crystal; functional; remark; minimum energy thermochemically required for the reaction at 0 K [eV]
OsF4⁻ + F dissociation channel of electron attachment to an isolated OsF5 molecule; r2SCAN-D4//ωB97X-D3(BJ); not checked against measurements; -0.25